DFT results

Within PBEsol+SOC, Pr2Pt2In (P4/mbm) is found to have a density of states within about 0.2 eV of the Fermi level of 3.217 states/eV per atom, a largest spin moment on one atom of 1.809 μB and a largest orbital moment on one atom, in size of 1.663 μB. Lu substituting for La in LiLa2FeO6 (R-3) (25% Lu) was studied in optB88-vdW (remark: not the ground state), where its net spin moment of the cell equals 6 μB and its largest spin moment on one atom equals 2.327 μB. Within HSE06, a 2D slab of InSrBF6 (P1) (layer number N = 1) is found to have a calculated smallest direct gap of 4.398 eV. Within r²SCAN, the (110) surface plane of Al4GaCo5 (P4/mmm) (6.0 Å thick film) is found to have a mean distance to the nearest neighbour of 2.413 Å, a distance between the film's outermost nuclei of 4.411 Å and a shortest distance between two atoms of 2.363 Å. Within r²SCAN, neutral Bi_Sb in BiPt2Sb (P-6m2) (32-atom supercell, referenced to the pure elements) is found to have a formation energy of 0.20 eV. Within MEAM (force field), the (100) surface of MnFeCoNi (I-4m2) (5.2 Å film) is found to have a surface energy of 2.00 J/m². A neutral Se-on-Pb antisite (site 5 of 5) in Pb4Se3Te (C2/m) (32-atom cell, from the pure elements) was studied in r2SCAN-L (remark: doubtful: it includes the strain energy of another functional's geometry), where its formation energy equals 2.01 eV. Within r²SCAN, Cu_Pd in Al2PdPtZr2 (P-6m2) (1/6 substitution) (remark: doubtful) is found to have a substitution energy of 1.08 eV. Neutral V_Ni (site 2 of 2) in In5AgNi2Pd2 (P3m1) (30-atom host supercell) was studied in r²SCAN, where its mean outward shift of the defect site's first shell of neighbours equals 0.005 Å and its largest shift of a host atom equals 0.128 Å. Within r²SCAN, neutral As_Ni in Ni4SrSbAs2 (P4/mmm) (32-atom supercell, referenced to the pure elements) is found to have a formation energy of 1.04 eV. Within HSE06, the (10-10) surface plane of Zr3Sc2N4 (P-3m1) (11.1 Å thick film) is found to have a density of states within about 0.2 eV of the Fermi level of 0.295 states/eV per atom. Within HISS, the (010) surface plane of Cd3SSe2 (Cc) (6.4 Å thick film) (remark: doubtful: it includes the strain energy of another functional's geometry) is found to have a surface energy of 0.43 J/m². Within LDA, the (010) surface plane of HgCd4S4Te (Cm) (8.4 Å thick film) is found to have an electron affinity of 4.40 eV. The (110) surface plane of Co2Mn5 (C2/c) (7.9 Å thick film) was studied in SOGGA (remark: doubtful), where its density of states within about 0.2 eV of the Fermi level equals 1.328 states/eV per atom, its spin polarisation near the Fermi level equals 2.57 % and its largest spin moment on one atom equals 3.161 μB. W_Ta (next to 3 Mo and 11 Ta) in MoTa6 (R-3m) (1/24 substitution) was studied in r²SCAN, where its density of states within about 0.4 eV of the Fermi level equals 1.074 states/eV per atom. Neutral F_i in NiCuSrF6 (C2) (27-atom host supercell) was studied in LC-ωPBE (remark: doubtful), where its calculated widest gap near the Fermi level equals 6.313 eV. Cd_In in InBa5Si2 (Fmmm) (1/4 substitution) was studied in mBEEF, where its density of states within about 0.4 eV of the Fermi level equals 0.781 states/eV per atom. Within rMS-RPBEl, Mn_Sn in SnZnSb2 (I-42d) (x_Mn = 25%) (remark: doubtful: the moment doesn't fit the electron count, so bands are partly filled on this k-mesh) is found to have a net spin moment of the cell of 3.658 μB and a largest spin moment on one atom of 4.006 μB. Within vdW-DF, Pb substituting for Sn in MgAg2Sn (P4/mmm) (1 in 8) (remark: doubtful: it includes the strain energy of another functional's geometry) is found to have a substitution energy of 0.26 eV. The (0001) surface plane of Ni2Fe7 (P-3m1) (7.3 Å thick film) was studied in r²SCAN, where its work function equals 3.59 eV. Within HISS, the (11-20) surface plane of Ga4CoRh2La (R-3m) (10.4 Å thick film) is found to have a calculated band gap of 0.00 eV. Within r²SCAN, Y5P4S (I4/m) is found to have a volume of 22.6 Å³ per atom. Within HISS, neutral H_i in Al3Cu4 (R-3) (28-atom host supercell) is found to have a density of states within about 0.4 eV of the Fermi level of 0.145 states/eV per atom. Within rMS-RPBEl, Rh3Sc2Y (P4/mmm) is found to have a density of states within about 0.4 eV of the Fermi level of 0.417 states/eV per atom.